When a Zn atom (neighbours O at 1.94, 1.96 and 2.22 Å; H at 1.60 Å; nearest metal In at 2.79 Å; 1.6 Å from the defect) at an O vacancy with one H 2.9 Å away (charge -1; as H on metal; the missing O was bonded to 3 In and 1 Zn; the metals nearest to the vacant site are In at 1.9 Å, In at 2.1 Å, Zn at 2.2 Å, In at 2.2 Å and In at 3.6 Å) in amorphous In-Ga-Zn oxide (In:Ga:Zn = 4:1:1) is calculated with LAK on r2SCAN geometries (remark: such values missed their lab check; a learned potential made the glass; it may ionize in a larger cell; metals trap two of the electrons, and in HSE06 such forms are almost never as stable as charge +1), the electric quadrupole interaction constant C_Q(⁶⁷Zn) is 26.9 MHz and the quadrupole asymmetry parameter η is 0.22. We ran LAK on r2SCAN geometries on a Zn atom (bonded to 5 O; 3.17 Å from the defect) at interstitial H (charge -1; as H on metal; nearest metals In at 1.8 Å, Ga at 1.9 Å, Zn at 2.5 Å, Zn at 3.2 Å and In at 3.3 Å) in amorphous In-Ga-Zn oxide (In:Ga:Zn = 2:1:3) (remark: such values missed their lab check; a learned potential made the glass; usually not the lowest form at this charge; includes a lasting rearrangement of the glass) and found that its electric quadrupole interaction constant C_Q(⁶⁷Zn) is -25.4 MHz.